At the r2SCAN+rVV10 level, MoS2 in No. 194 (2H, uniaxial tensile stress along [10-10]) shows a gap between the layers (at 27.5% tensile strain) of 3.026 Å and a gap between the layers (at 30% tensile strain) of 3.022 Å.
According to r2SCAN+rVV10, ZrS2 in No. 164 (1T phase, slip plane (0001), shear direction [-1100], remaining stresses relaxed to zero) (remark: the indices depend on the axes' setting, which may be turned 180° about c from the usual one) has a gap between the layers (at 0% shear strain) of 2.973 Å, a gap between the layers (at 1.4% shear strain) of 2.975 Å, a gap between the layers (at 3.5% shear strain) of 2.989 Å, a gap between the layers (at 7% shear strain) of 3.035 Å, a gap between the layers (at 10.5% shear strain) of 3.107 Å and a gap between the layers (at 12.2% shear strain) of 3.149 Å.